Relaxed structures from a DFT study of a Si vacancy near the interface of pseudomorphic Si on Si0.75Ge0.25(001)

They can include metastable forms and reference structures, such as a clean host or a free molecule. Learned potentials proposed many of the starting structures, and made any amorphous part.

A periodic cell (Ge30Si209, charge -1, net moment 1 μB), relaxed in r2SCAN:
239
Lattice="12.287 0 0 0 12.287 0 0 0 32.6992" pbc="T T T"
Si 7.986 0.596 0.7
Si 11.667 1.862 0.707
Si 3.062 3.053 0.723
Si 6.739 4.317 0.701
Ge 10.435 5.515 0.73
Si 1.842 6.739 0.72
Si 5.518 7.991 0.715
Ge 9.203 9.211 0.725
Ge 0.631 10.398 0.703
Si 4.305 11.665 0.724
Ge 0.006 0.015 2.098
Si 3.686 1.216 2.088
Ge 7.37 2.453 2.091
Si 11.06 3.652 2.119
Si 2.42 4.886 2.068
Si 6.155 6.154 2.06
Si 9.834 7.366 2.127
Si 1.234 8.549 2.115
Si 4.897 9.819 2.09
Si 8.547 11.069 2.096
Ge 4.281 5.533 3.438
Si 7.977 6.756 3.438
Si 1.876 0.601 3.472
Si 5.513 1.796 3.465
Si 9.236 3.035 3.488
Si 0.599 4.301 3.464
Si 11.681 7.954 3.48
Si 3.064 9.205 3.464
Si 6.726 10.433 3.462
Ge 10.398 11.657 3.505
Si 3.637 7.37 4.834
Si 7.351 8.577 4.785
Si 11.068 9.78 4.834
Si 2.485 11.056 4.82
Si 6.134 12.268 4.839
Si 9.793 1.225 4.904
Ge 1.21 2.441 4.866
Ge 4.904 3.642 4.87
Ge 8.599 4.904 4.851
Si 12.28 6.119 4.857
Si 7.941 0.604 6.236
Si 10.462 5.498 6.247
Si 1.833 6.724 6.215
Ge 5.52 7.932 6.195
Ge 9.205 9.141 6.195
Ge 0.628 10.437 6.217
Si 4.294 11.696 6.198
Si 11.63 1.822 6.262
Si 3.05 3.058 6.274
Si 6.756 4.269 6.254
Si 12.283 0.005 7.621
Si 3.68 1.214 7.601
Si 7.354 2.436 7.607
Si 11.046 3.666 7.624
Si 2.445 4.902 7.609
Si 6.118 6.082 7.612
Si 9.788 7.296 7.61
Si 1.22 8.55 7.576
Ge 4.913 9.842 7.593
Ge 8.583 11.02 7.633
Si 1.843 0.622 8.968
Si 5.513 1.843 8.963
Si 9.192 3.039 8.974
Si 0.609 4.288 8.976
Si 4.291 5.467 8.978
Si 7.949 6.681 8.966
Ge 11.648 7.964 8.969
Ge 3.036 9.187 9
Si 6.735 10.362 9.035
Si 10.465 11.651 8.985
Si 9.83 1.197 10.311
Si 1.278 2.474 10.335
Si 8.536 4.864 10.332
Si 0.009 6.115 10.347
Si 2.39 11.065 10.335
Ge 6.16 12.273 10.339
Si 4.9 3.649 10.366
Ge 3.675 7.286 10.42
Si 11.031 9.823 10.368
Ge 7.297 8.462 10.455
Si 8.043 0.579 11.708
Ge 11.697 1.81 11.684
Si 6.733 4.254 11.745
Ge 10.397 5.541 11.674
Si 9.196 9.199 11.731
Si 0.593 10.422 11.713
Ge 4.252 11.648 11.722
Si 3.06 3.133 11.759
Si 1.795 6.695 11.769
Si 5.465 7.726 11.958
Si 7.426 2.413 13.024
Si 3.658 1.255 13.068
Ge 11.063 3.692 13.101
Si 9.758 7.37 13.08
Si 1.235 8.595 13.056
Ge 4.894 9.744 13.141
Si 8.607 11.04 13.082
Si 0.013 12.246 13.087
Si 2.563 4.991 13.189
Si 6.008 5.789 13.43
Si 1.851 0.597 14.424
Ge 5.548 1.893 14.414
Si 9.183 3.1 14.443
Si 0.673 4.337 14.395
Ge 11.64 8.01 14.427
Si 10.45 11.661 14.425
Si 7.948 6.719 14.466
Si 3.02 9.158 14.509
Si 6.779 10.447 14.459
Si 5.086 4.042 15.447
Si 3.682 7.221 15.668
Si 6.15 0.003 15.802
Ge 9.836 1.244 15.8
Ge 1.278 2.495 15.78
Si 8.659 4.941 15.83
Ge 0.043 6.14 15.831
Si 7.36 8.59 15.805
Si 11.042 9.864 15.821
Si 2.449 11.058 15.79
Si 3.231 3.274 16.959
Si 6.772 4.36 17.098
Si 5.462 7.981 17.079
Si 4.296 11.7 17.132
Si 7.966 0.622 17.172
Si 11.703 1.88 17.179
Si 10.468 5.538 17.192
Si 1.913 6.824 17.155
Si 9.201 9.225 17.155
Si 0.61 10.479 17.156
Si 3.741 1.355 18.382
Si 0.014 0.034 18.511
Si 7.364 2.501 18.473
Si 11.079 3.705 18.532
Si 2.499 4.96 18.465
Si 6.149 6.188 18.472
Si 9.838 7.394 18.515
Si 1.235 8.638 18.503
Si 4.913 9.839 18.47
Si 8.599 11.07 18.514
Si 1.894 0.697 19.788
Si 5.537 1.882 19.831
Si 9.21 3.098 19.846
Si 0.659 4.327 19.838
Si 4.322 5.561 19.843
Si 7.982 6.787 19.848
Si 3.082 9.252 19.846
Si 6.747 10.458 19.847
Si 11.684 8.016 19.857
Si 10.451 11.698 19.857
Si 6.145 0.029 21.188
Si 9.826 1.254 21.203
Si 1.251 2.488 21.195
Si 4.926 3.717 21.199
Si 8.602 4.941 21.201
Si 0.023 6.166 21.195
Si 3.697 7.402 21.198
Si 7.374 8.625 21.208
Si 11.065 9.857 21.21
Si 2.485 11.122 21.167
Si 11.684 1.868 22.544
Si 10.458 5.549 22.546
Si 0.636 10.489 22.534
Si 7.986 0.635 22.554
Si 3.086 3.098 22.558
Si 6.765 4.321 22.56
Si 1.857 6.785 22.555
Si 5.534 8.008 22.561
Si 9.22 9.239 22.561
Si 4.31 11.705 22.552
Si 0.006 0.026 23.905
Si 3.693 1.253 23.913
Si 7.377 2.475 23.913
Si 11.066 3.706 23.906
Si 2.465 4.939 23.912
Si 6.149 6.163 23.914
Si 9.839 7.389 23.906
Si 1.241 8.637 23.897
Si 4.919 9.855 23.908
Si 8.601 11.08 23.914
Si 1.847 0.636 25.265
Si 5.535 1.858 25.27
Si 9.223 3.085 25.264
Si 0.621 4.319 25.265
Si 4.307 5.545 25.269
Si 7.997 6.771 25.265
Si 11.683 8.011 25.256
Si 3.078 9.237 25.264
Si 6.76 10.46 25.268
Si 10.45 11.692 25.264
Si 6.143 0.012 26.626
Si 9.834 1.243 26.625
Si 1.232 2.475 26.624
Si 4.918 3.699 26.624
Si 8.604 4.924 26.621
Si 0.004 6.163 26.617
Si 3.688 7.389 26.618
Si 7.377 8.612 26.619
Si 11.061 9.845 26.619
Si 2.459 11.076 26.621
Si 7.987 0.622 27.979
Si 11.678 1.856 27.981
Si 3.076 3.082 27.98
Si 6.759 4.306 27.979
Si 10.447 5.537 27.974
Si 1.847 6.77 27.975
Si 5.533 7.992 27.972
Si 9.219 9.226 27.977
Si 0.618 10.454 27.975
Si 4.3 11.683 27.981
Si 0.004 0.007 29.333
Si 3.685 1.238 29.339
Si 7.367 2.46 29.338
Si 11.059 3.695 29.34
Si 2.458 4.925 29.332
Si 6.136 6.146 29.331
Si 9.824 7.375 29.328
Si 1.231 8.609 29.333
Si 4.917 9.831 29.327
Si 8.601 11.066 29.335
Si 1.844 0.616 30.695
Si 5.526 1.844 30.702
Si 9.21 3.069 30.692
Si 0.621 4.305 30.692
Si 4.296 5.531 30.697
Si 7.977 6.759 30.683
Si 11.67 7.981 30.678
Si 3.081 9.211 30.688
Si 6.754 10.446 30.687
Si 10.448 11.68 30.686
Si 8.571 4.909 32.034
Si 0.014 6.15 32.043
Si 7.341 8.592 32.036
Si 11.052 9.823 32.017
Si 2.491 11.059 32.036
Si 9.83 1.227 32.055
Si 1.226 2.458 32.052
Si 4.898 3.685 32.059
Si 3.679 7.37 32.061
Si 6.141 12.281 32.054

A periodic cell (Ge30Si209, charge -1, net moment 1 μB), relaxed in r2SCAN:
239
Lattice="12.287 0 0 0 12.287 0 0 0 32.6992" pbc="T T T"
Si 7.99 0.602 0.696
Si 11.674 1.868 0.707
Si 3.07 3.059 0.72
Si 6.744 4.323 0.699
Ge 10.438 5.518 0.732
Si 1.847 6.747 0.719
Si 5.522 7.997 0.712
Ge 9.208 9.217 0.722
Ge 0.637 10.406 0.703
Si 4.312 11.671 0.72
Ge 0.018 0.024 2.101
Si 3.698 1.222 2.084
Ge 7.376 2.459 2.089
Si 11.065 3.654 2.122
Si 2.431 4.894 2.064
Si 6.162 6.162 2.056
Si 9.839 7.373 2.125
Si 1.241 8.559 2.114
Si 4.904 9.826 2.087
Si 8.551 11.076 2.09
Ge 4.29 5.545 3.436
Si 7.982 6.767 3.435
Si 1.893 0.61 3.472
Si 5.522 1.804 3.465
Si 9.238 3.037 3.492
Si 0.61 4.311 3.457
Si 11.685 7.965 3.477
Si 3.072 9.215 3.463
Si 6.734 10.44 3.458
Ge 10.402 11.667 3.496
Ge 8.606 4.915 4.846
Si 0.009 6.13 4.848
Si 3.653 7.384 4.834
Si 7.357 8.587 4.784
Si 11.068 9.794 4.827
Si 2.498 11.065 4.823
Si 6.142 12.273 4.838
Si 9.793 1.222 4.909
Ge 1.232 2.457 4.861
Ge 4.917 3.654 4.866
Si 11.645 1.831 6.239
Si 10.477 5.512 6.23
Si 1.845 6.744 6.209
Ge 5.532 7.95 6.203
Ge 9.208 9.155 6.195
Ge 0.628 10.453 6.204
Si 4.31 11.7 6.204
Si 7.942 0.586 6.25
Si 3.067 3.09 6.278
Si 6.765 4.284 6.251
Si 12.275 0.018 7.606
Si 3.69 1.231 7.588
Si 7.369 2.441 7.589
Si 11.077 3.677 7.591
Si 2.486 4.948 7.622
Si 6.137 6.099 7.615
Si 9.807 7.309 7.593
Si 1.226 8.573 7.562
Ge 4.919 9.849 7.619
Ge 8.556 10.991 7.679
Si 1.84 0.637 8.941
Si 5.528 1.851 8.944
Si 9.235 3.028 8.929
Si 0.631 4.317 8.948
Ge 11.658 7.986 8.949
Si 4.311 5.577 9.018
Si 7.98 6.695 8.953
Ge 3.028 9.195 9.004
Si 10.46 11.659 8.982
Si 6.714 10.285 9.131
Si 9.827 1.21 10.305
Si 1.272 2.486 10.293
Si 4.927 3.693 10.309
Si 8.603 4.853 10.259
Si 0.043 6.147 10.319
Si 2.396 11.098 10.312
Ge 6.148 12.275 10.34
Si 11.042 9.838 10.352
Ge 3.865 7.46 10.547
Ge 7.255 8.315 10.607
Si 6.774 4.341 11.644
Ge 10.427 5.577 11.648
Si 8.015 0.64 11.704
Ge 11.702 1.825 11.662
Si 3.084 3.107 11.675
Si 1.851 6.785 11.684
Si 9.206 9.228 11.712
Si 0.604 10.444 11.693
Ge 4.242 11.654 11.732
Si 6.266 6.369 12.777
Ge 4.923 9.575 12.876
Si 3.641 1.269 13.045
Si 7.399 2.509 13.019
Si 2.497 4.965 13.026
Si 1.264 8.624 13.041
Ge 11.082 3.718 13.074
Si 9.841 7.428 13.065
Si 8.588 11.071 13.06
Si 0.006 12.26 13.068
Si 4.398 5.687 14.246
Si 6.711 10.43 14.348
Si 1.843 0.607 14.408
Ge 5.53 1.883 14.398
Si 9.191 3.129 14.416
Si 0.684 4.334 14.402
Si 7.983 6.814 14.361
Ge 11.694 8.046 14.418
Si 3.084 9.253 14.401
Si 10.437 11.679 14.402
Si 4.953 3.825 15.695
Si 8.588 4.974 15.749
Si 3.71 7.412 15.731
Si 7.379 8.643 15.742
Si 6.136 12.263 15.749
Ge 9.813 1.256 15.78
Ge 1.249 2.476 15.787
Ge 0.04 6.152 15.809
Si 11.051 9.888 15.804
Si 2.458 11.069 15.766
Si 7.942 0.617 17.139
Si 3.139 3.153 17.104
Si 6.763 4.355 17.113
Si 10.422 5.551 17.138
Si 1.913 6.791 17.148
Si 5.542 8.022 17.104
Si 9.206 9.244 17.128
Si 0.62 10.486 17.137
Si 4.298 11.695 17.117
Si 11.67 1.877 17.172
Si 0.005 0.03 18.504
Si 3.715 1.279 18.456
Si 7.362 2.491 18.469
Si 11.047 3.72 18.503
Si 2.484 4.946 18.499
Si 6.15 6.187 18.48
Si 9.831 7.404 18.485
Si 1.249 8.635 18.482
Si 4.92 9.856 18.476
Si 8.594 11.079 18.494
Si 1.864 0.661 19.825
Si 5.537 1.874 19.841
Si 9.203 3.094 19.842
Si 0.622 4.333 19.838
Si 7.99 6.788 19.843
Si 11.685 8.011 19.831
Si 3.084 9.248 19.842
Si 6.755 10.465 19.846
Si 10.442 11.696 19.846
Si 4.32 5.561 19.852
Si 6.148 0.026 21.196
Si 9.826 1.252 21.199
Si 1.234 2.488 21.193
Si 4.923 3.713 21.203
Si 8.599 4.939 21.197
Si 0.008 6.172 21.195
Si 3.693 7.402 21.201
Si 7.374 8.625 21.203
Si 11.065 9.851 21.193
Si 2.471 11.098 21.187
Si 11.676 1.866 22.547
Si 10.449 5.549 22.547
Si 0.624 10.473 22.542
Si 7.989 0.633 22.557
Si 3.076 3.098 22.553
Si 6.764 4.321 22.56
Si 1.849 6.784 22.553
Si 5.534 8.009 22.559
Si 9.222 9.235 22.553
Si 4.307 11.7 22.554
Si 0.002 0.022 23.905
Si 3.688 1.253 23.909
Si 7.376 2.475 23.913
Si 11.062 3.706 23.906
Si 2.46 4.938 23.909
Si 6.147 6.163 23.913
Si 9.834 7.389 23.907
Si 1.234 8.628 23.904
Si 4.919 9.853 23.91
Si 8.606 11.076 23.911
Si 1.845 0.634 25.263
Si 5.532 1.859 25.265
Si 9.221 3.086 25.265
Si 0.618 4.319 25.264
Si 4.303 5.545 25.266
Si 7.993 6.772 25.266
Si 11.678 8.005 25.261
Si 3.076 9.235 25.263
Si 6.762 10.459 25.266
Si 10.45 11.69 25.265
Si 6.144 0.014 26.621
Si 9.834 1.244 26.624
Si 1.231 2.475 26.621
Si 4.917 3.7 26.621
Si 8.603 4.925 26.622
Si 0.002 6.16 26.62
Si 3.688 7.389 26.617
Si 7.377 8.614 26.62
Si 11.062 9.844 26.62
Si 2.459 11.076 26.619
Si 7.987 0.624 27.976
Si 11.678 1.857 27.98
Si 3.076 3.084 27.977
Si 6.759 4.307 27.978
Si 10.446 5.537 27.976
Si 1.847 6.771 27.975
Si 5.533 7.994 27.971
Si 9.219 9.227 27.977
Si 0.619 10.455 27.975
Si 4.301 11.684 27.977
Si 0.007 0.01 29.331
Si 3.688 1.24 29.336
Si 7.37 2.462 29.336
Si 11.061 3.696 29.341
Si 2.461 4.926 29.331
Si 6.138 6.149 29.33
Si 9.827 7.377 29.329
Si 1.233 8.611 29.333
Si 4.919 9.834 29.324
Si 8.603 11.069 29.334
Si 1.847 0.62 30.692
Si 5.528 1.848 30.698
Si 9.213 3.072 30.691
Si 0.624 4.308 30.691
Si 4.298 5.535 30.696
Si 7.979 6.761 30.682
Si 11.673 7.984 30.68
Si 3.084 9.215 30.686
Si 6.757 10.449 30.684
Si 10.451 11.684 30.684
Si 6.145 -0.001 32.049
Si 8.575 4.912 32.033
Si 0.017 6.153 32.044
Si 7.345 8.597 32.033
Si 11.057 9.829 32.016
Si 2.496 11.065 32.033
Si 9.836 1.231 32.054
Si 1.233 2.462 32.051
Si 4.904 3.689 32.056
Si 3.683 7.375 32.059

A periodic cell (Ge30Si209), relaxed in r2SCAN:
239
Lattice="12.287 0 0 0 12.287 0 0 0 32.6992" pbc="T T T"
Si 7.988 0.605 0.689
Si 11.671 1.871 0.693
Si 3.067 3.061 0.714
Si 6.743 4.327 0.693
Ge 10.44 5.526 0.716
Si 1.846 6.746 0.712
Si 5.52 7.998 0.709
Ge 9.205 9.219 0.714
Ge 0.635 10.404 0.692
Si 4.309 11.672 0.717
Ge 0.014 0.025 2.077
Si 3.694 1.226 2.074
Ge 7.379 2.466 2.075
Si 11.071 3.667 2.098
Si 2.43 4.895 2.056
Si 6.162 6.165 2.051
Si 9.84 7.377 2.112
Si 1.24 8.558 2.1
Si 4.902 9.829 2.081
Si 8.551 11.079 2.077
Si 1.88 0.614 3.449
Si 5.524 1.813 3.444
Si 0.608 4.313 3.444
Ge 4.288 5.547 3.425
Si 7.985 6.773 3.422
Si 3.066 9.219 3.449
Si 6.734 10.448 3.444
Si 9.25 3.056 3.46
Si 11.686 7.968 3.459
Ge 10.403 11.675 3.473
Si 6.149 0.002 4.812
Ge 1.22 2.453 4.843
Ge 8.612 4.921 4.826
Si 0.004 6.134 4.83
Si 3.646 7.387 4.817
Si 7.365 8.597 4.768
Si 11.071 9.803 4.799
Si 2.484 11.074 4.797
Si 9.815 1.25 4.864
Ge 4.916 3.657 4.851
Si 7.971 0.638 6.186
Si 11.643 1.836 6.237
Si 3.058 3.073 6.247
Si 6.773 4.285 6.227
Si 10.479 5.514 6.215
Si 1.837 6.748 6.19
Ge 5.532 7.957 6.17
Ge 9.221 9.169 6.171
Ge 0.615 10.468 6.185
Si 4.301 11.721 6.155
Si 1.213 8.588 7.534
Ge 4.932 9.883 7.547
Si 12.281 0.025 7.611
Si 3.686 1.225 7.568
Si 7.379 2.449 7.571
Si 11.055 3.68 7.589
Si 2.45 4.921 7.572
Si 6.141 6.104 7.575
Si 9.821 7.318 7.572
Ge 8.623 11.076 7.584
Si 1.851 0.632 8.941
Si 5.533 1.842 8.906
Si 9.212 3.051 8.948
Si 0.614 4.303 8.94
Si 4.301 5.493 8.923
Si 7.985 6.708 8.914
Ge 3.028 9.257 8.925
Ge 11.666 7.991 8.955
Si 6.77 10.449 8.952
Si 10.472 11.681 8.998
Ge 6.17 0.016 10.329
Si 9.819 1.231 10.333
Si 1.262 2.48 10.288
Si 4.922 3.649 10.273
Si 8.571 4.891 10.286
Si 0.026 6.124 10.319
Ge 3.68 7.363 10.295
Ge 7.383 8.571 10.307
Si 2.403 11.094 10.329
Si 11.059 9.84 10.375
Si 8.008 0.651 11.741
Ge 11.717 1.816 11.689
Si 3.093 3.087 11.658
Si 6.728 4.304 11.65
Ge 10.418 5.557 11.671
Si 1.854 6.715 11.697
Si 5.524 7.93 11.695
Si 9.203 9.236 11.721
Si 0.629 10.414 11.725
Ge 4.262 11.683 11.726
Si 2.755 4.984 13.011
Si 5.881 6.032 13.017
Si 3.663 1.286 13.078
Si 7.39 2.528 13.055
Ge 11.161 3.728 13.107
Si 9.694 7.37 13.068
Si 1.255 8.545 13.057
Ge 4.905 9.759 13.112
Si 8.591 11.077 13.081
Si 0.027 12.238 13.092
Si 1.886 0.522 14.434
Si 9.219 3.143 14.441
Si 0.861 4.336 14.398
Si 7.786 6.728 14.404
Ge 11.622 7.974 14.415
Si 10.448 11.661 14.427
Ge 5.463 2.098 14.474
Si 3.108 8.945 14.499
Si 6.75 10.507 14.464
Si 6.098 0.096 15.805
Ge 9.811 1.25 15.796
Ge 1.286 2.429 15.806
Si 8.555 4.96 15.798
Ge 0.057 6.1 15.82
Si 7.334 8.614 15.793
Si 11.043 9.843 15.811
Si 2.496 10.92 15.785
Si 4.782 4.111 15.874
Si 3.812 6.997 15.875
Si 9.198 9.205 17.145
Si 0.622 10.431 17.149
Si 4.29 11.665 17.148
Si 7.941 0.626 17.176
Si 11.678 1.858 17.179
Si 3.103 3.123 17.215
Si 6.734 4.359 17.188
Si 10.421 5.519 17.155
Si 1.897 6.732 17.229
Si 5.533 7.963 17.186
Si 3.698 1.23 18.514
Si 7.344 2.475 18.517
Si 11.039 3.69 18.526
Si 9.838 7.374 18.51
Si 1.245 8.607 18.525
Si 4.909 9.83 18.515
Si 8.583 11.054 18.503
Si 0.008 12.286 18.504
Si 2.429 4.902 18.602
Si 6.178 6.172 18.581
Si 10.439 11.671 19.849
Si 1.842 0.626 19.864
Si 5.526 1.841 19.882
Si 9.196 3.075 19.871
Si 0.577 4.299 19.913
Si 4.308 5.536 19.9
Si 8.02 6.773 19.908
Si 11.68 7.986 19.866
Si 3.075 9.228 19.881
Si 6.755 10.438 19.871
Si 9.823 1.223 21.214
Si 1.215 2.451 21.237
Si 4.914 3.685 21.239
Si 8.608 4.914 21.242
Si 12.274 6.154 21.244
Si 3.687 7.383 21.238
Si 7.38 8.613 21.242
Si 11.057 9.835 21.214
Si 2.459 11.073 21.226
Si 6.146 12.283 21.227
Si 7.989 0.61 22.578
Si 11.66 1.836 22.581
Si 3.064 3.074 22.581
Si 6.76 4.299 22.586
Si 10.442 5.532 22.598
Si 1.84 6.766 22.584
Si 5.533 7.992 22.585
Si 9.223 9.226 22.586
Si 0.611 10.452 22.572
Si 4.301 11.679 22.579
Si 12.28 -0.001 23.935
Si 3.684 1.232 23.933
Si 7.376 2.454 23.932
Si 11.059 3.683 23.937
Si 2.454 4.919 23.932
Si 6.143 6.145 23.934
Si 9.826 7.378 23.939
Si 1.224 8.61 23.93
Si 4.915 9.836 23.933
Si 8.604 11.064 23.94
Si 1.84 0.618 25.282
Si 5.529 1.843 25.282
Si 9.215 3.07 25.287
Si 0.614 4.301 25.287
Si 4.298 5.531 25.282
Si 7.984 6.76 25.288
Si 11.671 7.991 25.286
Si 3.069 9.222 25.281
Si 6.757 10.447 25.285
Si 10.444 11.675 25.294
Si 6.141 0.002 26.636
Si 9.83 1.232 26.645
Si 1.23 2.46 26.638
Si 4.915 3.687 26.632
Si 8.598 4.913 26.637
Si 12.285 6.146 26.637
Si 3.683 7.376 26.63
Si 7.371 8.603 26.637
Si 11.057 9.831 26.642
Si 2.456 11.063 26.634
Si 7.982 0.615 27.989
Si 11.675 1.848 27.993
Si 3.075 3.074 27.987
Si 6.754 4.299 27.988
Si 10.441 5.527 27.987
Si 1.843 6.761 27.985
Si 5.526 7.986 27.981
Si 9.213 9.217 27.99
Si 0.616 10.447 27.987
Si 4.297 11.676 27.988
Si 0.005 0.003 29.339
Si 3.686 1.233 29.343
Si 7.366 2.456 29.343
Si 11.058 3.689 29.347
Si 2.46 4.919 29.336
Si 6.134 6.142 29.336
Si 9.823 7.369 29.336
Si 1.232 8.604 29.338
Si 4.915 9.827 29.331
Si 8.599 11.062 29.342
Si 1.846 0.616 30.694
Si 5.525 1.845 30.702
Si 9.209 3.069 30.692
Si 0.622 4.306 30.691
Si 4.295 5.531 30.698
Si 7.974 6.759 30.683
Si 11.671 7.982 30.678
Si 3.081 9.21 30.689
Si 6.752 10.445 30.688
Si 10.447 11.681 30.686
Si 9.832 1.23 32.049
Si 1.232 2.461 32.045
Si 8.573 4.912 32.029
Si 0.019 6.154 32.036
Si 7.342 8.594 32.033
Si 11.055 9.826 32.011
Si 2.495 11.062 32.031
Si 6.142 12.284 32.049
Si 4.902 3.689 32.055
Si 3.683 7.372 32.058

A periodic cell (Ge30Si209), relaxed in r2SCAN:
239
Lattice="12.287 0 0 0 12.287 0 0 0 32.6992" pbc="T T T"
Si 7.992 0.597 0.7
Si 11.674 1.865 0.708
Si 3.067 3.054 0.723
Si 6.745 4.319 0.702
Ge 10.441 5.518 0.73
Si 1.847 6.74 0.72
Si 5.523 7.992 0.717
Ge 9.209 9.212 0.726
Ge 0.635 10.399 0.703
Si 4.311 11.666 0.725
Ge 0.015 0.019 2.097
Si 3.694 1.22 2.087
Ge 7.381 2.458 2.091
Si 11.072 3.66 2.119
Si 2.43 4.89 2.069
Si 6.165 6.158 2.062
Si 9.843 7.37 2.129
Si 1.242 8.553 2.115
Si 4.905 9.822 2.092
Si 8.556 11.073 2.096
Ge 4.29 5.541 3.439
Si 7.987 6.764 3.441
Si 1.883 0.609 3.471
Si 5.522 1.805 3.462
Si 9.249 3.046 3.485
Si 0.611 4.312 3.468
Si 11.689 7.962 3.482
Si 3.07 9.214 3.466
Si 6.736 10.44 3.462
Ge 10.406 11.666 3.503
Si 3.648 7.382 4.836
Si 7.364 8.588 4.788
Si 11.077 9.792 4.833
Si 2.493 11.069 4.822
Si 6.146 12.28 4.835
Si 9.81 1.24 4.9
Ge 1.221 2.451 4.868
Ge 4.916 3.652 4.869
Ge 8.615 4.914 4.853
Si 0.009 6.134 4.864
Si 7.956 0.627 6.224
Si 10.481 5.508 6.249
Si 1.849 6.748 6.226
Ge 5.53 7.949 6.195
Ge 9.219 9.155 6.198
Ge 0.632 10.457 6.218
Si 4.305 11.713 6.193
Si 11.643 1.835 6.268
Si 3.062 3.071 6.272
Si 6.769 4.282 6.252
Si 0.006 0.02 7.632
Si 3.697 1.23 7.601
Si 7.369 2.452 7.604
Si 11.06 3.677 7.633
Si 2.457 4.916 7.607
Si 6.133 6.099 7.606
Si 9.811 7.308 7.609
Si 1.238 8.585 7.587
Ge 4.929 9.866 7.589
Ge 8.604 11.053 7.618
Si 1.864 0.63 8.97
Si 5.528 1.864 8.962
Si 9.201 3.054 8.979
Si 0.63 4.295 8.982
Si 4.303 5.484 8.969
Si 7.967 6.699 8.955
Ge 11.671 7.981 8.975
Ge 3.055 9.244 9.013
Si 6.756 10.417 9.012
Si 10.47 11.672 8.995
Si 9.824 1.215 10.33
Si 1.29 2.466 10.335
Si 8.537 4.882 10.331
Si 0.026 6.122 10.349
Ge 6.176 0.021 10.354
Si 4.913 3.67 10.362
Ge 3.693 7.32 10.388
Ge 7.35 8.53 10.393
Si 11.056 9.843 10.37
Si 2.433 11.121 10.388
Si 8.031 0.617 11.745
Ge 11.711 1.802 11.678
Si 6.731 4.277 11.75
Ge 10.401 5.555 11.668
Si 9.221 9.223 11.727
Si 0.617 10.441 11.719
Si 3.09 3.083 11.753
Si 1.822 6.732 11.754
Si 5.511 7.858 11.839
Ge 4.3 11.749 11.803
Si 7.399 2.454 13.089
Ge 11.054 3.684 13.069
Si 2.455 4.907 13.119
Si 9.76 7.381 13.078
Si 1.235 8.601 13.06
Ge 4.927 9.79 13.136
Si 8.626 11.057 13.086
Si 0.038 12.255 13.099
Si 3.747 1.362 13.24
Si 6.042 5.982 13.262
Si 9.214 3.08 14.427
Si 0.609 4.296 14.413
Ge 11.64 8.007 14.427
Si 10.472 11.657 14.435
Si 1.875 0.606 14.451
Si 7.948 6.719 14.459
Si 3.033 9.188 14.471
Si 6.812 10.436 14.467
Ge 5.665 2.048 14.715
Si 4.149 5.321 14.717
Ge 9.831 1.224 15.808
Ge 1.248 2.478 15.808
Si 8.59 4.881 15.794
Ge -0.001 6.121 15.827
Si 3.646 7.348 15.82
Si 7.375 8.578 15.81
Si 11.049 9.854 15.829
Si 2.465 11.052 15.809
Si 6.188 12.261 15.826
Si 3.201 3.336 16.916
Si 6.699 4.089 16.957
Si 5.513 7.962 17.139
Si 4.316 11.687 17.141
Si 7.998 0.548 17.207
Si 11.679 1.855 17.202
Si 10.409 5.494 17.182
Si 1.834 6.806 17.215
Si 9.216 9.19 17.164
Si 0.613 10.468 17.162
Si 3.749 1.378 18.344
Si 6.097 6.011 18.368
Si 0.018 0.016 18.522
Si 7.386 2.427 18.487
Si 11.053 3.682 18.536
Si 2.458 4.936 18.491
Si 9.817 7.346 18.512
Si 1.206 8.639 18.534
Si 4.914 9.825 18.5
Si 8.624 11.013 18.541
Si 1.905 0.691 19.775
Si 5.533 1.849 19.827
Si 4.306 5.519 19.834
Si 7.94 6.686 19.788
Si 9.212 3.059 19.865
Si 0.622 4.301 19.855
Si 11.657 7.982 19.87
Si 3.075 9.227 19.861
Si 6.754 10.423 19.863
Si 10.464 11.662 19.876
Si 9.829 1.216 21.215
Si 1.244 2.462 21.197
Si 4.918 3.682 21.198
Si 8.588 4.901 21.201
Si 0.007 6.141 21.209
Si 3.695 7.369 21.195
Si 7.351 8.549 21.175
Si 11.06 9.821 21.226
Si 2.484 11.109 21.166
Si 6.137 12.285 21.192
Si 9.199 9.187 22.543
Si 0.636 10.464 22.537
Si 7.978 0.606 22.556
Si 11.682 1.839 22.552
Si 3.08 3.073 22.559
Si 6.753 4.291 22.563
Si 10.441 5.522 22.551
Si 1.855 6.755 22.555
Si 5.527 7.974 22.561
Si 4.306 11.679 22.558
Si 3.689 1.23 23.916
Si 7.371 2.448 23.916
Si 11.06 3.68 23.908
Si 2.462 4.913 23.915
Si 6.143 6.134 23.918
Si 9.83 7.362 23.91
Si 1.245 8.611 23.896
Si 4.916 9.827 23.907
Si 8.588 11.04 23.901
Si 0.004 12.285 23.91
Si 1.845 0.614 25.269
Si 5.53 1.837 25.273
Si 9.218 3.062 25.265
Si 0.616 4.299 25.265
Si 4.302 5.523 25.273
Si 7.989 6.748 25.269
Si 11.681 7.989 25.253
Si 3.078 9.214 25.266
Si 6.754 10.436 25.269
Si 10.44 11.661 25.255
Si 9.829 1.218 26.62
Si 1.229 2.456 26.624
Si 4.916 3.679 26.627
Si 8.602 4.903 26.624
Si 0.003 6.145 26.617
Si 3.688 7.369 26.622
Si 7.375 8.593 26.622
Si 11.06 9.825 26.617
Si 2.46 11.056 26.622
Si 6.142 12.279 26.626
Si 7.985 0.607 27.979
Si 11.674 1.838 27.978
Si 3.074 3.068 27.981
Si 6.758 4.291 27.982
Si 10.445 5.523 27.974
Si 1.846 6.756 27.976
Si 5.532 7.978 27.976
Si 9.218 9.211 27.977
Si 0.617 10.44 27.974
Si 4.299 11.668 27.983
Si 3.687 1.226 29.34
Si 7.369 2.447 29.339
Si 11.059 3.681 29.338
Si 2.46 4.913 29.333
Si 6.138 6.134 29.334
Si 9.826 7.363 29.329
Si 1.232 8.598 29.333
Si 4.919 9.819 29.329
Si 8.603 11.054 29.336
Si 0.006 12.282 29.332
Si 1.845 0.608 30.695
Si 5.527 1.837 30.702
Si 9.212 3.062 30.692
Si 0.622 4.297 30.691
Si 4.297 5.524 30.698
Si 7.979 6.752 30.684
Si 11.672 7.975 30.679
Si 3.082 9.204 30.689
Si 6.756 10.439 30.689
Si 10.45 11.674 30.686
Si 8.576 4.905 32.035
Si 0.019 6.146 32.042
Si 7.346 8.588 32.038
Si 11.057 9.819 32.017
Si 2.496 11.055 32.037
Si 9.836 1.224 32.056
Si 1.232 2.454 32.051
Si 4.904 3.681 32.06
Si 3.684 7.365 32.062
Si 6.146 12.277 32.055
